First-principles data

MgGa4O7 in C2/c, at 1.5 GPa | r2SCAN | maximum distance from Ga to its first-shell neighbors: 1.879 Å | relative volume variation: -1.156 %
ordered LaAs0.75Sb0.25 in Cmmm, #65 | HSE06 | calculated electronic band gap: 0.00 eV